mTASK gives RhLi2K2O4 (C2/m, no. 12) a net magnetic moment of 0.11 μB/atom.

MACE-MPA-0+D3(BJ) (machine-learned potential) predicts that BaSb2Nb2O9 (I4/mmm) has a volume of 13.6 Å³/atom.

DFT (LDA) predicts that FePd3 (P63/mmc, no. 194) has a density of states within about 0.2 eV of the Fermi level of 0.687 states/eV per atom, a spin polarisation near the Fermi level of -51.78 % and a largest spin moment on one atom of 3.293 μB. Measurements on FePd3 (AuCu3 type, Pm-3m) find an ordered moment of 2.73 μB (for Fe, literature value, atomic order possibly incomplete).

r2SCAN+SOC predicts that Sn2PdPt3Y2 (P3m1, no. 156) has a density of states within about 0.2 eV of the Fermi level of 0.422 states/eV per atom.

BEEF-vdW predicts that PtPd6Ge4 (P3m1, no. 156) (constrained to the Ni6PtGe4 lattice) has a calculated band gap of 0.00 eV.

DFT-r2SCAN predicts that MnCaNa2P2O8 (P-3m1, no. 164) (remark: doubtful) has a hole mass (harmonic mean over directions) of 3.434 m_e.

DFT (LDA) gives AgRbCs2F6 (Fm-3m, no. 225) a formation energy of -2.42 eV/atom.

DFT-r2SCAN predicts that ordered Mg0.25Cd0.75S (R3m, no. 160) has a volume of 24.7 Å³/atom.

DFT-HSE06 predicts that NaAu3HfTe4 (P-43m) (+3.6% biaxial strain in the (001) plane) has a calculated band gap of 1.11 eV.

r2SCAN+D3(BJ)+SOC predicts that ZnCsP (P-6m2, no. 187) has a formation energy of -0.54 eV/atom.

PBEsol+SOC predicts that SrCaFeGeO6 (P4/nmm) has a net magnetic moment of 0.36 μB/atom.

MACE-MPA-0 (machine-learned potential) predicts that ZrTaCSn (P63mc, no. 186) has a volume of 16.9 Å³/atom.

DFT-r2SCAN predicts that ordered Cs0.5Na0.5MgSb0.75As0.25 (I4mm, no. 107) has a calculated band gap of 1.11 eV.

DFT-r2SCAN predicts that PtSbSe (P3m1, no. 156) (remark: without LO-TO splitting) has a highest zone-center phonon frequency of 179 cm-1.

DFT-r2SCAN predicts that Sc3YBN5 (Imm2, no. 44) has a median energy of the optical transitions of 3.357 eV.

DFT-PBEsol gives GaB3N2P2 (Pm, no. 6) a formation energy of -0.26 eV/atom.